Calculated properties

Q: What does r2SCAN+SOC give for the (010) face of CsRb2LaF6 (space group C2/m) (10.5 Å film)?
A: The E_vac − E_CBM is 1.6 eV.

Task: estimate the DFT-r2SCAN result for CaPtAl2 (space group R3m).
Answer: volume 21 A^3/atom

Task: estimate the DFT-HSE06 result for Rb3Lu2ScPo6 (space group C2/m).
Answer: computed E_gap 1.6 eV

Task: estimate the PBEsol+DMFT result for V_Ti^0 in K2TiRuO6 (space group Fm-3m) (40-atom cell).
Answer: largest long-lived d-shell local moment in the paramagnetic state 0.442 μB and largest equal-time local magnetic moment of any d shell 1.742 μB

Q: What does DFT-HSE06 give for V_Se^0 (site 3 of 3) in ordered Cd0.5Hg0.5Se0.75Te0.25 (space group P1) (32-atom cell)?
A: The computed widest band gap in the vicinity of the Fermi level is 1.273 eV and the computed highest occupied to lowest unoccupied eigenvalue gap is 1.273 eV.

Q: What does DFT-HSE06 give for Be6NiZn (space group R-3m)?
A: The computed E_gap is 0.0 eV.

Q: What does PET-OMat-S (machine-learned potential) give for the (110) face of B2 SmRh (4.8 Å film)?
A: The surface formation energy is 0.9 J m-2.

Q: What does r2SCAN+D3(BJ) give for a neutral H interstitial in TaTe2H (space group R3m) (28-atom cell, from the pure elements)?
A: The ΔE_f is 2.0 eV.

Task: estimate the MACE-MPA-0 (machine-learned potential) result for a neutral O interstitial in Ti3Sb (space group I4/mmm) (36-atom cell, Ti-rich).
Answer: ΔE_f -4.7 eV

Task: estimate the DFT-PBEsol result for the (001) face of CaLa2Zn (space group Immm) (12.3 Å film).
Answer: surface formation energy 1.1 J m-2

Task: estimate the r2SCAN+SOC result for V_Pt^0 (next to 7 Ag and 5 Pt) in Pt5Ag6 (space group Cm) (33-atom cell).
Answer: near-Fermi-level density of states (DOS, window half-width ≈ 0.4 eV) 0.540 states/eV per atom

Task: estimate the DFT-PBEsol result for F_i^0 in BaCoSe2O8 (space group R-3) (36-atom cell).
Answer: total magnetization of the cell 10 μB and maximum local spin moment 2.735 μB

Task: estimate the DFT-HSE06 result for Sn_S^0 (site 1 of 2) in Cu2CdSnS3Se (space group Cm) (32-atom cell, from the pure elements) (remark: doubtful: it includes the strain energy of another functional's geometry).
Answer: ΔE_f 3.0 eV

Q: What does vdW-DF3-opt1 give for a neutral Cu vacancy (site 4 of 6) in Cu9Al4 (space group P-43m) (52-atom cell, Al-rich) (remark: doubtful)?
A: The ΔE_f is 0.4 eV.

Task: estimate the HSEsol result for the (100) face of W2IrRh (space group I4/mmm) (9.7 Å film) (remark: doubtful: it includes the strain energy of another functional's geometry).
Answer: surface formation energy 3.9 J m-2

Task: estimate the BEEF-vdW result for Ti4Ir2Co (space group R-3m).
Answer: total magnetic moment per atom 0.1 μ_B/atom

Q: What does PET-MAD-S 1.6 (machine-learned potential) give for V_S^0 in Ag3TaSSe3 (space group R3m) (32-atom cell, from the pure elements)?
A: The ΔE_f is 2.9 eV.

Q: What does PET-OMat-S (machine-learned potential) give for PdPtS4 (space group Fdd2)?
A: The highest phonon frequency at q = 0 for the cell used in the calculation is 379.2 cm-1.

Q: What does rev-vdW-DF2 give for a nanosheet of ZrTi2Te6 (space group P-31m) (2 layers)?
A: The electron work function is 5.1 eV.

Task: estimate the DFT-HSE06 result for As_P (site 3 of 3) in Ga6Al2N5P3 (space group Cm) (1 in 6).
Answer: near-Fermi-level density of states (DOS, window half-width ≈ 0.4 eV) 0.021 states/eV per atom

Task: estimate the WC result for Y3As2Bi (space group P-3m1).
Answer: near-Fermi-level density of states (DOS, window half-width ≈ 0.4 eV) 0.212 states/eV per atom

Task: estimate the DFT-r2SCAN result for a neutral Ge vacancy (site 2 of 2) in SnSi3C2Ge2 (space group P3m1) (32-atom cell, from the pure elements).
Answer: ΔE_f 1.9 eV

Q: What does DFT-r2SCAN give for Ta substituting for Zr (site 1 of 2) in HfZr4C5 (space group C2/m) (1 in 12)?
A: The near-Fermi-level density of states (DOS, window half-width ≈ 0.4 eV) is 0.143 states/eV per atom.

Task: estimate the DFT-r2SCAN result for the (010) face of WSnS3Te (space group Imm2) (8.7 Å film).
Answer: mean nearest-neighbour (NN) spacing 2.462 angstrom, slab thickness between the outermost nuclei 7.930 angstrom and smallest interatomic separation 2.308 angstrom